Q: What does GGA-PBE give for monoclinic WMoC in P2₁/c, no. 14?
A: The Debye temperature derived from elastic moduli is 506.7 K.

Task: estimate the GGA-PBE result for cubic HfCoSi in F4̄3m, no. 216.
Answer: Debye temperature derived from elastic moduli 309.7 K

Q: What does PET-OMat-S (machine-learned potential) give for orthorhombic Mg₆SiSn₂ in Immm, no. 71?
A: The Debye temperature derived from elastic moduli is 354.0 K.

Q: What does SevenNet-l3i5 (machine-learned potential) give for cubic Ag₃Pt in Pm3̄m, no. 221?
A: The Debye temperature derived from elastic moduli is 231.3 K.

Q: What does r²SCAN give for byströmite (magnesium antimonate) (remark: doubtful)?
A: The Debye temperature derived from elastic moduli is 625.8 K.

Task: estimate the PET-OMat-S (machine-learned potential) result for orthorhombic Cd₅ZnP₂Bi₂ in Cmmm, no. 65.
Answer: Debye temperature derived from elastic moduli 113.6 K

Q: What does GFN1-xTB (tight binding) give for monoclinic GeSi₅ in C2/m, no. 12?
A: The Debye temperature derived from elastic moduli is 485.0 K.

Q: What does MACE-MPA-0 (machine-learned potential) give for rhombohedral YInAl₂O₆ in R3, no. 146?
A: The Debye temperature derived from elastic moduli is 574.4 K.

Task: estimate the GGA-PBE result for Al3GaN4 in Pm.
Answer: Debye temperature derived from elastic moduli 811.1 K

Q: What does optB88-vdW give for tetragonal ZnCdO₂ in P4/mmm, no. 123?
A: The Debye temperature derived from elastic moduli is 418.6 K.

Q: What does MACE-MPA-0 (machine-learned potential) give for HfSc3Ga2Al2 in C2/m?
A: The Debye temperature derived from elastic moduli is 383.1 K.

Task: estimate the rVV10 result for TeSe in C2.
Answer: Debye temperature derived from elastic moduli 173.2 K

Q: What does GFN1-xTB (tight binding) give for tetragonal HfGeSi₄N₈ in I4̄, no. 82?
A: The Debye temperature derived from elastic moduli is 520.3 K.

Q: What does MACE-MPA-0 (machine-learned potential) give for triclinic MnSb₄ in P1̄, no. 2?
A: The Debye temperature derived from elastic moduli is 203.8 K.

Q: What does SevenNet-0+D3(BJ) (machine-learned potential) give for monoclinic Sc₂GeSiO₇ in Cm, no. 8?
A: The Debye temperature derived from elastic moduli is 561.3 K.

Q: What does SevenNet-l3i5 (machine-learned potential) give for orthorhombic VPd₃Ni₂Ge₃ in Amm2, no. 38 (remark: doubtful: it relaxed to a cell whose proportions differ from the given one's by over 8%)?
A: The Debye temperature derived from elastic moduli is 277.1 K.

Task: estimate the GGA-PBEsol result for trigonal MgHgZnTe₃ in P3m1, no. 156.
Answer: Debye temperature derived from elastic moduli 168.5 K

Task: estimate the MACE-MPA-0+D3(BJ) (machine-learned potential) result for monoclinic HfGe₅N₄O₆ in Cm, no. 8.
Answer: Debye temperature derived from elastic moduli 489.5 K

Task: estimate the rigid-ion Morse (force field) result for orthorhombic BaSrZrO₄ in Cmcm, no. 63.
Answer: Debye temperature derived from elastic moduli 422.2 K

Q: What does SevenNet-0 (machine-learned potential) give for Sr2TaTiO6 in Fm-3m?
A: The Debye temperature derived from elastic moduli is 496.6 K.

Q: What does SevenNet-0+D3(BJ) (machine-learned potential) give for monoclinic SnSiO₄ in P2₁, no. 4 (remark: doubtful: it relaxed to a cell whose proportions differ from the given one's by over 8%)?
A: The Debye temperature derived from elastic moduli is 313.2 K.

Q: What does PET-OMat-S (machine-learned potential) give for L10 PdPt in P4/mmm, no. 123?
A: The Debye temperature derived from elastic moduli is 224.6 K.

Task: estimate the GGA-PBEsol result for orthorhombic In₃GaSb₄ in Amm2, no. 38.
Answer: Debye temperature derived from elastic moduli 200.7 K

Q: What does SevenNet-0 (machine-learned potential) give for monoclinic Bi₄O₄IBr₃ in Pm, no. 6?
A: The Debye temperature derived from elastic moduli is 126.5 K.